crystal  symmetry  functional  reciprocal of the direction-averaged inverse hole effective mass [m₀]
BaAl2HfO6  P4/mmm  DFT (r2SCAN)  2.012
MgBe2Zn3Te6  P3m1  HLE16  0.465